Calculated properties

GaIn2BN4 [I-42m] by AM05 (remark: doubtful: it includes the strain energy of another functional's geometry) -> formation enthalpy -0.15 eV/atom